First-principles data

| Crystal | Symmetry | Method | Formation energy from the elements [eV atom⁻¹] |
|---|---|---|---|
| Cd₂Cu₂Ba₂S₅ | C2/m, #12 | PET-OMAD-S+D3(BJ) (machine-learned potential) | -1.15 |